4H-SiC (#186), point defect Ru_C, at the 2a Wyckoff position with 4 Si nearest neighbours, average distance 1.89 Å; r²SCAN; shortest Ru–C separation, defect charge +3 2.25 angstrom; off-centre displacement of the Ru atom at charge +3 0.89 angstrom; shortest Ru–Si separation, defect charge +2 2.20 angstrom; off-centre displacement of the Ru atom at charge +2 0.89 angstrom; shortest Ru–Si separation, defect charge +1 2.21 angstrom; off-centre displacement of the Ru atom at charge +1 0.59 angstrom